At the MACE-MPA-0 (machine-learned potential) level, orthorhombic La$_2$TiMn$_3$B$_4$ [No. 21] (remark: doubtful: the cell and its end members may not have kept one structure) shows an energy of mixing from LaMn2B2 and LaTi2B2 in the I4/mmm structure of 22.45 meV/atom. At the HSE06 hybrid DFT level, monoclinic Ba$_2$SiSe$_4$ [No. 11] shows a volume of 30.9 Å³/atom. At the PBEsol+DMFT level, rhombohedral Ru$_2$CoNi$_2$Al$_3$ [No. 160] shows a largest lasting moment of a d shell in the paramagnet of 1.739 μB and a largest instantaneous moment of a d shell of 1.951 μB. According to HISS, trigonal HfZr$_2$Ta$_3$N$_6$ [No. 156] has a density of states within about 0.4 eV of the Fermi level of 0.235 states/eV per atom. At the rVV10 level, a neutral Ge-on-Sn antisite in SnGeSe3 [P21/c] (40-atom cell) shows a calculated widest gap near the Fermi level of 0.635 eV and a calculated gap between filled and empty levels of 0.635 eV. According to MACE-MPA-0 (machine-learned potential), a neutral Si vacancy (site 3 of 7) in GeSi13 [P1] (42-atom cell, Ge-rich) has a formation energy of 2.43 eV. At the PET-OMat-S (machine-learned potential) level, orthorhombic Sc$_5$PBi$_3$As [No. 44] shows a bulk modulus of 68 GPa. According to r2SCAN+D3(BJ)-ATM, monoclinic Ti$_{10}$B$_3$C$_3$Si$_4$ [No. 10] has a density of states within about 0.4 eV of the Fermi level of 0.306 states/eV per atom. At the MACE-MPA-0 (machine-learned potential) level, the neutral Pt vacancy (VPt) (next to 2 Ni and 7 Y) in monoclinic Y$_3$Pt$_2$Ni [No. 11] (24-atom supercell, referenced to the pure elements) shows a formation energy of 2.89 eV. At the r2SCAN meta-GGA level, Co substituting for Ni in Nb3NiSe6 [P6322] (1 in 4) (remark: not the ground state) shows a lattice constant a of 6.050 Å, a lattice constant c of 12.59 Å, a mean distance from the doped site to its 6 nearest neighbours of 2.527 Å and a change in volume per atom of 0.152 %. At the HSE06 hybrid DFT level, Cd substituting for Ga in ZnGa2SiAs4 [I-42m] (1 in 10) shows a calculated widest gap near the Fermi level of 1.592 eV and a calculated gap between filled and empty levels of 0.000 eV. At the M05-2X level, Al substituting for Ga in GaSBr [Pmn21] (1 in 8) shows a calculated widest gap near the Fermi level of 6.231 eV and a calculated gap between filled and empty levels of 6.231 eV. According to HSE06 hybrid DFT, orthorhombic Fe$_3$Ni$_3$Pt$_8$In$_2$ [No. 42] (remark: doubtful: it includes the strain energy of another functional's geometry) has an energy of mixing from Fe3Pt4In and Ni3Pt4In in the Pmmm structure of -40.90 meV/atom. According to r2SCAN meta-GGA, the neutral Pd vacancy (VPd) (site 2 of 3) in orthorhombic ordered LaPd$_2$In$_{0.5}$Al$_{1.5}$ [No. 21] (30-atom supercell, referenced to the pure elements) has a formation energy of 1.71 eV. According to r2SCAN meta-GGA, the (11-20) face of trigonal Pb$_2$SnSSe$_2$ [No. 164] (4.2 Å slab) has an electron affinity of 3.18 eV. According to HSE06 hybrid DFT, the neutral Br vacancy (VBr) in trigonal Ca$_2$H$_3$Br [No. 164] (supercell of 54 atoms) has a calculated widest gap near the Fermi level of 1.135 eV, a calculated gap between filled and empty levels of 1.135 eV, a net spin moment of the cell of 1 μB and a largest spin moment on one atom of 0.015 μB. According to r2SCAN meta-GGA, orthorhombic Sr$_2$Si$_2$S$_3$O$_3$ [No. 69] has a calculated band gap of 0.00 eV. According to DFT-LDA, cubic Pd$_3$PtSn$_8$ [No. 221] has a calculated band gap of 0.00 eV. At the MACE-MPA-0 (machine-learned potential) level, tetragonal VFeGa [No. 107] (remark: without LO-TO splitting) shows a highest zone-center phonon of 270 cm-1. At the PBEsol+DMFT level, a neutral Al-on-Cr antisite (AlCr) (site 2 of 2) in rhombohedral ScCr$_2$AlS$_6$ [No. 146] (supercell of 30 atoms) shows a largest lasting moment of a d shell in the paramagnet of 3.108 μB and a largest instantaneous moment of a d shell of 3.319 μB. According to vdW-DF3-opt2, a neutral Ca self-interstitial (Ca$_{i}$) in tetragonal Ca$_5$SbP$_2$ [No. 140] (32-atom supercell, referenced to the pure elements) (remark: doubtful: it includes the strain energy of another functional's geometry) has a formation energy of 2.09 eV. At the r2SCAN meta-GGA level, the (10-10) face of trigonal Cu$_2$FeAlO$_4$ [No. 164] (9.8 Å slab) shows an ionization potential of 4.96 eV. At the DFT (PBEsol) level, a Si atom occupying a Ga lattice site (SiGa) (site 2 of 2) in tetragonal Ag$_{12}$Ga$_3$Sn [No. 123] (1 out of 6) shows a substitution energy of 0.70 eV. At the HSE06 hybrid DFT level, a Re atom occupying a Mo lattice site (ReMo) (site 2 of 2) in α-nickel molybdate [No. 12] (1 out of 4) (remark: doubtful) shows a calculated widest gap near the Fermi level of 2.959 eV, a calculated gap between filled and empty levels of 0.000 eV, a net spin moment of the cell of 7 μB and a largest spin moment on one atom of 1.717 μB. In the lab, undoped NiMoO4 (C2/m) shows a band gap of 2.2 eV.